trigonal Be8SeO7 in P3m1 by HSE (remark: doubtful: it includes the strain energy of another functional's geometry) → E_mix (ref. BeO and BeSe, both P63mc) 260.4 meV/atom